| crystal | symmetry | case | theory | remark | result |
|---|---|---|---|---|---|
| HfRh2Ga | P4/mmm, No. 123 | N(i)⁰, cell size N_atoms = 32 | r2SCAN meta-GGA | - | DOS within ~0.4 eV of EF 0.381 states/eV per atom |
| Pd2Au3Cu | C2/m, No. 12 | Co(Pd) (site 1 of 3), substitution level 1/12 | DFT (PBEsol) | - | DOS within ~0.4 eV of EF 0.510 states/eV per atom; DOS spin polarization near EF -23.08 % |
| Fe3O4 (triiron tetraoxide) | Amm2, No. 38 | Al(Fe) (site 1 of 2), substitution level 1/18 | DFT (PBEsol) | doubtful: the cell isn't fully relaxed | DOS within ~0.4 eV of EF 0.510 states/eV per atom; DOS spin polarization near EF -7.79 %; total spin magnetic moment of the cell 5.005 μ_B; highest spin magnetic moment among all atomic sites 3.525 μ_B |
| Ca2Pd2Si | Fdd2, No. 43 | Ta(Ca), substitution level 1/12 | SG4 | - | DOS within ~0.4 eV of EF 0.513 states/eV per atom |
| TiHf2NbO8 | P1 | - | DFT (PBEsol) | - | DOS within ~0.4 eV of EF 0.455 states/eV per atom; DOS spin polarization near EF 41.28 %; highest spin magnetic moment among all atomic sites 0.352 μ_B |
| V6RhGa | Pm-3, No. 200 | Vac(V)⁰, cell size N_atoms = 32 | DFT (PBEsol) | - | DOS within ~0.4 eV of EF 1.080 states/eV per atom |
| Y3Co2Sn3 | P-1, No. 2 | - | r2SCAN meta-GGA | - | DOS within ~0.4 eV of EF 0.607 states/eV per atom |
| Hf4NiSi | I422 | Mn substituting for Ni, 1 in 4 | DFT (PBEsol) | doubtful: the average over energy may be far from the value at the Fermi level itself, and can even change the other way | DOS within ~0.4 eV of EF 1.042 states/eV per atom |
| Y2IrRh3Ge4 | P-4m2, No. 115 | - | LAK | - | DOS within ~0.4 eV of EF 0.411 states/eV per atom |
| Mn7Fe | Fm-3m, No. 225 | - | r2SCAN meta-GGA | - | DOS within ~0.4 eV of EF 0.782 states/eV per atom; DOS spin polarization near EF -57.70 %; highest spin magnetic moment among all atomic sites 3.731 μ_B |
| V2In | I4/mmm, No. 139 | - | DFT (PBEsol) | - | DOS within ~0.4 eV of EF 0.875 states/eV per atom; arithmetic mean of the Voigt and Reuss shear moduli 90.76 GPa; VRH-averaged elastic modulus E 225.9 GPa; single-crystal elastic constant C11 246.6 GPa; single-crystal elastic constant C12 120.1 GPa; single-crystal elastic constant C13 94.90 GPa |
| HgMoIr2 | P4/mmm, No. 123 | - | DFT (PBEsol) | - | DOS within ~0.4 eV of EF 0.597 states/eV per atom; arithmetic mean of the Voigt and Reuss shear moduli 99.42 GPa; VRH-averaged elastic modulus E 262.2 GPa; single-crystal elastic constant C11 462.3 GPa; single-crystal elastic constant C12 116.0 GPa; single-crystal elastic constant C13 174.1 GPa |
| Mg4Ag3 | R-3, No. 148 | V(Mg)⁰ (next to 6 Ag and 8 Mg), cell size N_atoms = 28 | DFT (PBEsol) | - | DOS within ~0.4 eV of EF 0.318 states/eV per atom |
| Ni6HfGe4 | P-6m2, No. 187 | V(Ge)⁰ (6-fold site), cell size N_atoms = 33 | r2SCAN meta-GGA | - | DOS within ~0.4 eV of EF 0.529 states/eV per atom |
| Nb2AgF12 | P-1, No. 2 | - | r2SCAN+D3(BJ) | - | DOS within ~0.4 eV of EF 0.192 states/eV per atom |
| Hf2TiNbSi8 | Pm, No. 6 | - | DFT (PBEsol) | - | DOS within ~0.4 eV of EF 0.364 states/eV per atom |
| CrCo3 | P4/mmm, No. 123 | V(Co)⁰ (next to 8 Co and 4 Cr), cell size N_atoms = 32 | r2SCAN meta-GGA | - | DOS within ~0.4 eV of EF 0.921 states/eV per atom; DOS spin polarization near EF -25.52 %; total spin magnetic moment of the cell 40.28 μ_B; highest spin magnetic moment among all atomic sites 1.954 μ_B |
| Zr2Ge | P31m, No. 157 | V(Zr)⁰ (11-fold site), cell size N_atoms = 27 | HISS | - | DOS within ~0.4 eV of EF 0.530 states/eV per atom |
| Y2Sc2O | P4/mmm, No. 123 | Zr(Sc) (12-fold site), substitution level 1/12 | HSE06 hybrid DFT | - | DOS within ~0.4 eV of EF 0.784 states/eV per atom |
| Fe3Co7Pd2 | Pmmm, No. 47 | H(i)⁰, cell size N_atoms = 36 | HSE06 hybrid DFT | doubtful: the cells may be in different spin or electronic states, so their differences needn't come from the stated change | DOS within ~0.4 eV of EF 0.349 states/eV per atom; DOS spin polarization near EF -41.44 %; total spin magnetic moment of the cell 71.44 μ_B |
| MoReS3Se | Pmm2, No. 25 | Bi(Re) (next to 4 S and 2 Se), substitution level 1/4 | vdW-DF3-opt1 | - | DOS within ~0.4 eV of EF 0.410 states/eV per atom |
| Ba6GaSb2 | P31m, No. 157 | H(i)⁰, cell size N_atoms = 27 | HSE03 | - | DOS within ~0.4 eV of EF 0.697 states/eV per atom |
| Sc8AsP3Sb4 | I4/mmm, No. 139 | - | r2SCAN meta-GGA | - | DOS within ~0.4 eV of EF 0.133 states/eV per atom; ΔE_mix vs. P4/mmm Sc2AsSb and P4/mmm Sc2PSb -0.390 meV atom⁻¹ |
| VNi | P4/nmm, No. 129 | Vac(V)⁰, cell size N_atoms = 32 | DFT (PBEsol) | - | DOS within ~0.4 eV of EF 0.980 states/eV per atom |